Calculated properties

crystal	symmetry	system	method	result
ordered Mg0.25Cd0.25Zn0.5Te	#6	carriers: both	HSE06	effective mass m* of electrons along the axis of smallest mass from the HSE06 hybrid functional 0.13 m0; HSE06 electron effective mass along the heaviest direction 0.17 m0; assured m*_DOS,e (HSE06) 0.14 m0; HSE06 Fermi surface complexity factor for electrons 0.9; assured HSE06 conduction-band complexity factor 0.9; minimum vertical separation between the two lowest conduction bands near the CBM (HSE06) 0.82 eV
Zn3BeSe4	#215	-	r²SCAN	shear modulus 35 GPa; tensile modulus 89 GPa
LuZn3Hf3F21	#15	-	r²SCAN	electronic dielectric constant 2.06; minimum optical phonon frequency at q = 0 -26 cm⁻¹; frequency of the highest optical mode at the Γ point (LO–TO splitting included) 657 cm⁻¹
BiCuSn3Se5	#156	-	HSE06	heat of formation -0.36 eV per atom
ordered Mg0.5Hg0.25Cd0.25S	#111	-	r²SCAN	D_calc 4.23 g/cm³; energy relative to competing phases 26 meV atom⁻¹; E_coh 3.16 eV per atom
YGeSbTe4	Cm	-	r²SCAN	D_calc 5.42 g/cm³; energy relative to competing phases 38 meV atom⁻¹; E_coh 3.44 eV per atom
Ta3V2CrC	#227	-	r²SCAN	heat of formation -0.31 eV per atom
NaW3Te3	#176	-	r2SCAN, intrinsic part, bands filled at 300 K	intrinsic spin Hall conductivity calculated with r²SCAN -5 ħ/e S/cm; r²SCAN intrinsic SHC for a spin current polarized along its flow direction 17 ħ/e S/cm